Task: estimate the r²SCAN + a Boltzmann size-effect model result for tetragonal V3B2 [P4/mbm, No. 127] (J ∥ [010] on (101), single crystal, Fuchs-Sondheimer-type diffuse surfaces with p = 0) (remark: not checked against measurements; its bulk resistivity comes from a calculation that missed its lab check).
Answer: square-wire resistivity at 295 K (5 nm wide) 57.3 μΩ cm, square-wire resistivity at 295 K (10 nm wide) 34.2 μΩ cm and square-wire resistivity at 295 K (20 nm wide) 22.5 μΩ cm

Task: estimate the a collision-limit estimate on r²SCAN-D4//PBE0-D3(BJ) result for the gas-phase reaction YI3 → YI2 + I (remark: not checked against measurements).
Answer: log10 of an upper bound on the high-pressure rate constant in s⁻¹ (200 °C) -24.2, log10 of an upper bound on the high-pressure rate constant in s⁻¹ (300 °C) -17.0 and log10 of an upper bound on the high-pressure rate constant in s⁻¹ (400 °C) -11.9

Task: estimate the rev-vdW-DF2 result for cyclo[C(CH2CH2)CHCHCHCHCH]* + * → cyclo[C(CHCH2)CHCHCHCHCH]* + H* over Ru(10-15) (remark: this method missed its lab check).
Answer: activation barrier from the adsorbed reactant 0.40 eV

Q: What does PBEsol + non-self-consistent spin-orbit coupling on rescaled r²SCAN geometries give for a suspended (110)-oriented film, 1.48 nm in thickness, of cubic IrAl [Pm-3m, No. 221] (7 ML thick)?
A: The density of states at the Fermi level is 0.267 states/(eV atom).